First-principles data

According to PBEsol, the neutral point defect Hᵢ in UV₂O₆ [P-31m] (27-atom simulation cell, with respect to the elemental phases) has an E_form of 0.1 eV.